- calcium ferrite-type CaAl2O4 (space group Pnma, #62): GGA-PBEsol low-frequency dielectric constant 11.7
- Au1 Ca1 La2 Sr1 (space group P4/mmm, #123), cell parameters taken from SrCaLa2Rh: GGA-PBEsol near-Fermi-level density of states (DOS, window half-width ≈ 0.2 eV) 1.391 states/eV per atom, direction-averaged Drude plasma frequency 3.011 eV, unscreened plasma energy in the basal plane 2.972 eV, Drude plasma frequency for light polarized along c 3.087 eV, product of resistivity and electron mean free path, averaged over directions 17.75 10⁻¹⁶ Ω m², bulk resistivity × MFP, basal plane 18.84 10⁻¹⁶ Ω m²
- ordered Cd0.5Zn0.5SiSb1.5P0.5 (space group P1, #1): GGA-PBEsol hole effective mass (harmonic mean over directions) 0.138 mₑ, isotropic shear modulus μ (Hill approximation) 30.71 GPa, VRH Young's modulus 78.67 GPa, maximum phonon frequency at Γ (simulation cell) 428.1 cm⁻¹, mixing energy relative to CdZnSi2P4 and CdZnSi2Sb4 in the I-4 structure 23.75 meV/atom, ν_VRH 0.281
- Cl6 Cs1 Pb2 Tl1 (space group R3, #146): AM05 E_f -1.27 eV per atom
- FeSi2 (iron disilicide) (space group Fm-3m, #225), (001)-plane biaxial strain: +1.2%: HSE lowest ω_opt(Γ) (< 0 if imaginary) 268.1 cm⁻¹
- SrY2F8 (space group C2/m), -1.5% uniaxial strain along [001]: GGA-PBEsol volume 12.9 Å³ per atom
- C1 Gd3 Sc1 (space group Pm-3m, #221): HSE near-Fermi-level density of states (DOS, window half-width ≈ 0.2 eV) 0.771 states/eV per atom, degree of spin polarisation around E_F 45.03 %, isotropic shear modulus μ (Hill approximation) 28.19 GPa, VRH Young's modulus 74.04 GPa, C11 125.2 GPa, C12 36.54 GPa
- Mo4VRu (space group P4/mmm): SevenNet-0 (machine-learned potential) (remark: without LO-TO splitting) highest Γ-point phonon frequency 208 cm⁻¹
- KRbLi2ZrTe4 (space group P2): GGA-PBEsol relative permittivity ε_r (electronic contribution, averaged over directions) 5.195, polarization-averaged long-wavelength refractive index 2.279
- Al2 Ga4 P1 Sb5 (space group P3m1, #156): TPSSh calculated minimum direct band gap 0.482 eV
- F8 Y2 Zn1 (space group C2/m, #12): B3LYP calculated bandgap energy 8.57 eV
- C1 Ge5 Sn2 (space group Cmm2, #35), (100)-plane biaxial strain: -0.8%: PET-OMat-S (machine-learned potential) (remark: without LO-TO splitting) highest Γ-point phonon frequency 474 cm⁻¹
- WC-type MoN (space group P-6m2), +2.25% shear strain between [1-100] and [11-20]: DFT-LDA lowest ω_opt(Γ) (< 0 if imaginary) 513.3 cm⁻¹
- Sc3Rb2CuO6 (space group C2/m): SevenNet-l3i5 (machine-learned potential) volume 14.8 Å³ per atom
- Ba3SrNb2O9 (space group P-3m1), +3% uniaxial strain along [11-20]: GGA-PBEsol lowest ω_opt(Γ) (< 0 if imaginary) -117.2 cm⁻¹, relative permittivity ε_r (electronic contribution, averaged over directions) 4.604, polarization-averaged long-wavelength refractive index 2.146
- Al2 Pd9 Sn1 (space group P-3m1, #164): TM (remark: doubtful: the cell and its end members may not have kept one structure) mixing energy relative to Pd3Sn and Pd3Al in the Pm-3m structure 12.25 meV/atom